{"compound": "EuYbH2Br2", "space_group": "P4mm, #99", "method": "r²SCAN", "depth of the other spin channel's band edge below the valence band maximum [eV]": 0.02, "energy separation between the spin-up and spin-down conduction band minima [eV]": 0.08}
{"compound": "CaAc2NpO6", "space_group": "P21/c", "method": "r2SCAN+U", "depth of the other spin channel's band edge below the valence band maximum [eV]": 1.71, "energy separation between the spin-up and spin-down conduction band minima [eV]": 0.21}
{"compound": "Ra2CmTaO6", "space_group": "Fm-3m", "method": "r²SCAN", "depth of the other spin channel's band edge below the valence band maximum [eV]": 1.23, "energy separation between the spin-up and spin-down conduction band minima [eV]": 0.28}
{"compound": "CrVWO6", "space_group": "P-31c, #163", "method": "r2SCAN+U", "depth of the other spin channel's band edge below the valence band maximum [eV]": 1.72, "energy separation between the spin-up and spin-down conduction band minima [eV]": 0.70}
{"compound": "Rb3NbF7", "space_group": "Cm", "method": "r²SCAN", "depth of the other spin channel's band edge below the valence band maximum [eV]": 4.98, "energy separation between the spin-up and spin-down conduction band minima [eV]": 0.58}
{"compound": "Na2CaPuCl8", "space_group": "P2/m", "method": "r2SCAN+U", "depth of the other spin channel's band edge below the valence band maximum [eV]": 0.01, "energy separation between the spin-up and spin-down conduction band minima [eV]": 1.06}
{"compound": "Y4MgMn3O12", "space_group": "P-1, #2", "method": "r2SCAN+U", "depth of the other spin channel's band edge below the valence band maximum [eV]": 1.87, "energy separation between the spin-up and spin-down conduction band minima [eV]": 1.49}
{"compound": "Gd3TaO7", "space_group": "Cmcm, #63", "method": "r²SCAN", "depth of the other spin channel's band edge below the valence band maximum [eV]": 0.36, "energy separation between the spin-up and spin-down conduction band minima [eV]": 0.10}
{"compound": "K4La3PuTe8", "space_group": "R-3m, #166", "method": "r2SCAN+rVV10", "depth of the other spin channel's band edge below the valence band maximum [eV]": 0.40, "energy separation between the spin-up and spin-down conduction band minima [eV]": 0.75}
{"compound": "NiH2P2O6·6H2O", "space_group": "P21/c", "method": "r2SCAN+U+rVV10", "depth of the other spin channel's band edge below the valence band maximum [eV]": 0.20, "energy separation between the spin-up and spin-down conduction band minima [eV]": 0.54}
{"compound": "K4N2Br3", "space_group": "C2/c, #15", "method": "r2SCAN+rVV10", "depth of the other spin channel's band edge below the valence band maximum [eV]": 3.49, "energy separation between the spin-up and spin-down conduction band minima [eV]": 0.28}
{"compound": "TaP2O7", "space_group": "Pa-3, #205", "method": "r²SCAN", "depth of the other spin channel's band edge below the valence band maximum [eV]": 4.63, "energy separation between the spin-up and spin-down conduction band minima [eV]": 0.36}
{"compound": "CH3CeO7S", "space_group": "P41, #76", "method": "r2SCAN+U", "depth of the other spin channel's band edge below the valence band maximum [eV]": 2.12, "energy separation between the spin-up and spin-down conduction band minima [eV]": 0.74}
{"compound": "Li3NpV2Se6", "space_group": "P-1, #2", "method": "r²SCAN", "depth of the other spin channel's band edge below the valence band maximum [eV]": 0.75, "energy separation between the spin-up and spin-down conduction band minima [eV]": 0.99}
{"compound": "Zr11VO24", "space_group": "P1, #1", "method": "r2SCAN+U", "depth of the other spin channel's band edge below the valence band maximum [eV]": 1.08, "energy separation between the spin-up and spin-down conduction band minima [eV]": 0.73}
{"compound": "NiF3", "space_group": "C2", "method": "r2SCAN+U", "depth of the other spin channel's band edge below the valence band maximum [eV]": 0.57, "energy separation between the spin-up and spin-down conduction band minima [eV]": 2.08}